## Zr2FePd9 (P4/mmm), Zr-site Ta, 1 in 4
PBEsol results
density of states N(E) averaged over approximately EF ± 0.4 eV: 0.474 states/eV per atom
spin polarization around the Fermi energy: -49.25 %
total spin moment ms of the cell: 8.916 μB
largest single-site spin moment (m_max): 3.463 μB

## β-LiPb (Pm-3m), Li-site Ni, 12.5% Ni
PBEsol results
remark: doubtful
density of states N(E) averaged over approximately EF ± 0.4 eV: 0.434 states/eV per atom

## In5N2As3 (Cm), N-site C, 1 in 6
r²SCAN results
density of states N(E) averaged over approximately EF ± 0.4 eV: 0.162 states/eV per atom

## SnGe7 (R3), neutral Ge vacancy (site 3 of 3), 32-atom cell
LDA results
density of states N(E) averaged over approximately EF ± 0.4 eV: 0.270 states/eV per atom

## Sc5P4O (I4)
r²SCAN results
density of states N(E) averaged over approximately EF ± 0.4 eV: 0.212 states/eV per atom

## MgPt2Ga (P4/mmm), Pt-site Ag, 1 in 16
HSE06 results
density of states N(E) averaged over approximately EF ± 0.4 eV: 0.224 states/eV per atom

## NbW3Se6Te2 (P3m1), Te-site As (site 1 of 2), 1 in 6
r2SCAN+rVV10 results
density of states N(E) averaged over approximately EF ± 0.4 eV: 0.387 states/eV per atom

## Ag4Sn2Se5 (C2/m), Sn-site Sb, 1 in 6
HSE06 results
density of states N(E) averaged over approximately EF ± 0.4 eV: 0.363 states/eV per atom

## Y5Rh2Pd (Fmmm), neutral antisite Rh on the Y sublattice (9-fold site), 32-atom cell
r²SCAN results
density of states N(E) averaged over approximately EF ± 0.4 eV: 0.752 states/eV per atom

## Ti2NAs (P6_3/mmc), Ti-site Pb, 1 in 16
r²SCAN results
density of states N(E) averaged over approximately EF ± 0.4 eV: 0.425 states/eV per atom

## Pd5AuIn4 (P4/mmm), neutral Pd vacancy (next to 4 Au, 4 In and 6 Pd), 40-atom cell
PBEsol results
density of states N(E) averaged over approximately EF ± 0.4 eV: 0.342 states/eV per atom

## La2PdAl2 (C2/m), Al-site Ga (4-fold site), 1 in 12
r2SCAN+rVV10 results
density of states N(E) averaged over approximately EF ± 0.4 eV: 0.703 states/eV per atom

## Ru4IrNi2 (P3m1), Ru-site Pt (site 5 of 8), 12.5% Pt
LDA (VWN) results
density of states N(E) averaged over approximately EF ± 0.4 eV: 1.231 states/eV per atom

## InCrO2 (R-3m), Mg substituting for In, 1 in 7
PBEsol results
density of states N(E) averaged over approximately EF ± 0.4 eV: 0.376 states/eV per atom
spin polarization around the Fermi energy: 82.53 %
total spin moment ms of the cell: 19.95 μB
largest single-site spin moment (m_max): 2.440 μB

## φ-AgIn2 (I4/mcm), Lu substituting for In, 1 in 16
PBEsol results
density of states N(E) averaged over approximately EF ± 0.4 eV: 0.383 states/eV per atom

## NbCo2Al3 (P4/mmm), Cd substituting for Al (8-fold site), 1 in 12
HSE06 results
density of states N(E) averaged over approximately EF ± 0.4 eV: 0.282 states/eV per atom

## La5PdCu2 (Fmmm), neutral La-on-Cu antisite, 32-atom cell
r²SCAN results
density of states N(E) averaged over approximately EF ± 0.4 eV: 1.079 states/eV per atom

## Y2Zn5Si (P2_1/m), Zn-site Al (3-fold site), 1 in 20
LDA results
density of states N(E) averaged over approximately EF ± 0.4 eV: 0.346 states/eV per atom

## Rh5Ge2Si (Pbam)
HSE06 results
density of states N(E) averaged over approximately EF ± 0.4 eV: 0.379 states/eV per atom

## Hf4TiV2N7 (R3m)
AM05 results
remark: not the ground state; doubtful
density of states N(E) averaged over approximately EF ± 0.4 eV: 0.480 states/eV per atom

## TaRuB (Pmma), Ta-site Nb (11-fold site), 1 in 12
r2SCAN-L results
remark: doubtful: the cells may differ in a second way, such as a distortion that only some of them made, so their differences needn't come from the stated change
density of states N(E) averaged over approximately EF ± 0.4 eV: 0.485 states/eV per atom

## Pd2NiTe6 (P-31m)
LDA results
density of states N(E) averaged over approximately EF ± 0.4 eV: 0.507 states/eV per atom

## BaHf3N4 (P63/mmc), C substituting for N (3-fold site), 1 in 24
PBEsol results
density of states N(E) averaged over approximately EF ± 0.4 eV: 0.246 states/eV per atom

## Sr2Pt3AgGe4 (C222)
HISS results
density of states N(E) averaged over approximately EF ± 0.4 eV: 0.339 states/eV per atom